With DFT-r2SCAN, we obtain for Ga4Se2Te3S (space group P1) an enthalpy of formation of -0.55 eV atom⁻¹. With DFT (LDA), we obtain for Mg2ZrIn (space group P4/mmm) an enthalpy of formation of -0.26 eV atom⁻¹. Calculations on MgRuIrSn (space group F-43m) with DFT-HSE06 yield an enthalpy of formation of -0.45 eV atom⁻¹. Calculations on CuAl7 (space group P4/mmm) with PET-OMat-S (machine-learned potential) yield an enthalpy of formation of -0.01 eV atom⁻¹. With DFT-HSE06, we obtain for PtAuAg2 (space group P-6m2) (remark: doubtful: it includes the strain energy of another functional's geometry) an enthalpy of formation of -0.05 eV atom⁻¹. Calculations on Ag3TlBi2O6 (space group C2/m) with DFT-r2SCAN yield an enthalpy of formation of -0.71 eV atom⁻¹. With DFT-PBEsol, we obtain for CaMgAu2 (space group P4/mmm) an enthalpy of formation of -0.67 eV atom⁻¹. Calculations on LuInOS (space group Cmme) with DFT-PBEsol yield an enthalpy of formation of -1.82 eV atom⁻¹. Calculations on CuRh3Al4 (space group Pmmm) with TPSS yield an enthalpy of formation of -0.86 eV atom⁻¹. As measured, MgSe (rocksalt, Fm-3m) has a formation enthalpy of -272.3 kJ/mol, or -1.411 eV/atom (298 K). With DFT-r2SCAN, we obtain for magnesium selenide (space group P4_2/mnm) an enthalpy of formation of -1.44 eV atom⁻¹. With vdW-DF3-opt2, we obtain for Hf3Si4C7 (space group R3m) an enthalpy of formation of -0.11 eV atom⁻¹. Calculations on ordered Sn0.5Ge0.5S0.5Te0.5 (space group Cm) with BLYP (remark: doubtful: it includes the strain energy of another functional's geometry) yield an enthalpy of formation of -0.14 eV atom⁻¹.